DFT results

The (10-11) surface of SrO [P63/mmc] (11.9 Å film) was studied in r2SCAN+SOC (remark: doubtful: it includes the strain energy of another functional's geometry), where its surface energy equals 1.1 J/m².
Within HISS, a substitutional manganese impurity at the scandium site in NiAs-type ScTe (1 in every 18 substituted) (remark: doubtful) is found to have a net spin moment of the cell of 4 μB.
Within hybrid DFT (HSE06), a (010)-oriented surface of cation-ordered orthorhombic ZnTiN2 (13.0-Å-thick slab) is found to have an ionization energy of 5.1 eV.
Within PET-MAD-S 1.6 (machine-learned potential), CdZnSnPbAs4 [I-4, No. 82] is found to have a shear modulus (Hill average) of 25.13 GPa, a Young's modulus (Hill average) of 65.29 GPa, an elastic constant C11 of 74.68 GPa, an elastic constant C12 of 42.75 GPa, an elastic constant C13 of 43.92 GPa and an elastic constant C33 of 76.99 GPa.
Within DFT (PBEsol), a substitutional copper impurity at the platinum site in intermetallic La3IrPt [C2/m, No. 12] (1 in every 6 substituted) is found to have a density of states within about 0.4 eV of the Fermi level of 0.793 states/eV per atom.
Within DFT (LDA), intermetallic Ca2PdPtIn [C2, No. 5] (remark: doubtful: it includes the strain energy of another functional's geometry) is found to have a formation energy of -0.8 eV per atom.
A (110)-oriented surface of Zr8N3O2 [C2/m, No. 12] (5.5-Å-thick slab) was studied in DFT (PBEsol), where its work function equals 3.2 eV.
intermetallic Fe2Mn [P-3m1, No. 164] was studied in PBEsol+DMFT, where its computed band gap equals 0.0 eV.
intermetallic Zr5Fe4Rh [P4/mmm, No. 123] was studied in DFT (r2SCAN), where its magnetic moment equals 0.2 μB per atom.
The (100) surface of BaCaPt [P4/nmm] (9.4 Å film) was studied in DFT (r2SCAN), where its surface energy equals 0.4 J/m².
Within DFT (PBEsol), a substitutional molybdenum impurity at the iron site (next to 8 Co and 4 Ni) in intermetallic Fe2Co3Ni3 [P-4m2, No. 115] (1 in every 8 substituted) is found to have a density of states within about 0.4 eV of the Fermi level of 0.923 states/eV per atom, a spin polarisation near the Fermi level of -31.26 %, a net spin moment of the cell of 41.16 μB and a largest spin moment on one atom of 2.719 μB.
A (10-10)-oriented surface of WCoGe (tungsten cobalt germanide) [P-62m, No. 189] (10.4-Å-thick slab) was studied in DFT (r2SCAN) (remark: doubtful: the cells may differ in a second way, such as a distortion that only some of them made, so their differences needn't come from the stated change), where its work function equals 4.4 eV.
Within DFT (r2SCAN), intermetallic ZrPd5Zn4 [P4/mmm, No. 123] is found to have a lattice constant a of 3.029 Å and a lattice constant c of 16.08 Å.
Within SOGGA11, a substitutional oxygen impurity at the nitrogen site (site 2 of 4) in Ta2WMo3N4 (tantalum tungsten molybdenum nitride) [P4mm, No. 99] (1 in every 16 substituted) is found to have a density of states within about 0.4 eV of the Fermi level of 0.321 states/eV per atom.
Within hybrid DFT (HSE06), a (10-11) film of Fe3SnGe (iron tin germanide) (thickness ≈ 8 Å, indices referred to the ordered cell, Ru substituted for the outermost Fe) (remark: doubtful) is found to have a work function of 4.6 eV.
Ba6AlGa3Ge2Si2 [P1] was studied in DFT (r2SCAN), where its mean distance from Ga to its 3 nearest neighbours equals 2.540 Å.
Within DFT (PBEsol), cubic Rb3Bi [Fm-3m] (remark: doubtful: the gap is so narrow that the bands may be crossed or inverted) is found to have a computed band gap of 0.1 eV.
The (010) surface of ZnWO4 [P21/c] (11.7 Å film) was studied in HISS, where its ionization energy equals 9.2 eV.
A neutral cadmium vacancy (site 2 of 2) in CdSbO3 [R3, No. 146] (supercell of 30 atoms) was studied in DFT (r2SCAN), where its mean outward shift of the defect site's first shell of neighbours equals 0.151 Å and its largest shift of a host atom equals 0.400 Å.
A (001) film of Au3Ga2Al (about 10 Å thick ({001} on the underlying tetragonal axes), with Cu for the outermost Au) was studied in DFT (r2SCAN), where its work function equals 4.0 eV.
A neutral selenium vacancy (site 1 of 4) in KLaSiSe4 [P21, No. 4] (28-atom supercell, elemental reference states) was studied in vdW-DF-cx (remark: doubtful: it includes the strain energy of another functional's geometry), where its formation energy equals 2.2 eV.
Within DFT (PBEsol), a neutral P vacancy in SrAl2P2 [P63/mmc] (40-atom cell, from the pure elements) is found to have a formation energy of 3.4 eV.
A (100) film of intermetallic Fe4Pt2Pd2Ni (~11 Å thick, indexed on the ordered crystal's axes) was studied in rMS-RPBEl, where its work function equals 4.3 eV.
A neutral scandium-on-iridium antisite defect in Sc3Ir3Ge2Si [P31m, No. 157] (supercell of 27 atoms) was studied in TPSS, where its density of states within about 0.4 eV of the Fermi level equals 0.324 states/eV per atom.